Calculated properties

| Compound | Case | Functional | Remark | Surface stress along the 4.75 Å cell edge (tensile positive) [N/m] | Surface stress in the in-plane direction orthogonal to the 4.75 Å edge of the surface cell (positive values tensile) [N/m] | Magnitude of the surface stress fxy (x along the 4.75 Å cell edge) [N/m] |
|---|---|---|---|---|---|---|
| a free-standing (01-12) film of 8 cation layers cut from α (corundum, R-3c) Al2O3 | indexed on a 4.8 × 4.8 × 13.0 Å cell, with 2 H2O taken up on each face per 24 Å² cell | r2SCAN+rVV10 | not checked against measurements | 1.39 | -0.38 | 0.61 |